DFT results

The (001) surface of HfTiO4 (P2/c) (5.1 Å film) was studied in PBEsol0, where its theoretical E_g equals 5.20 eV. Experiment gives HfTiO4 (orthorhombic, Pbcn) an optical gap of 3.42 eV (film, as deposited, indirect allowed transition, XPS Hf:Ti 0.48:0.52, optical absorption). The (11-20) surface of TlAlPAs (P3m1) (6.2 Å film) was studied in HSE06, where its theoretical E_g equals 1.06 eV. A sheet of VCrBr5Cl was studied in HSE06, where its theoretical E_g equals 2.61 eV. the Mn₃Ge(1 1 1) surface (Pm-3m, No. 221) (6.2 Å thick) was studied in WC, where its theoretical E_g equals 0.00 eV. As measured, bulk Mn3Ge (phase not stated) has a band gap of 0 eV (a metal, no gap). Within TPSS, ScAlPb4Nb2O12 (Amm2) is found to have a theoretical E_g of 2.37 eV. Within optB88-vdW, a (001)-oriented film of KI (potassium iodide) (thickness ~11 Å, Cs replacing the outermost K atoms) is found to have a theoretical E_g of 4.26 eV. Within PBEsol, the beta-silicon nitride(0001) surface (4.4 Å thick) is found to have a theoretical E_g of 1.25 eV. When bulk Si3N4 (amorphous) is measured, the band gap is 5.0 eV (approximate value). the ordered W₀.₅Mo₀.₅Si₂(1 0 0) surface (C2/m, No. 12) (15.7 Å thick) was studied in PBE, where its theoretical E_g equals 0.00 eV.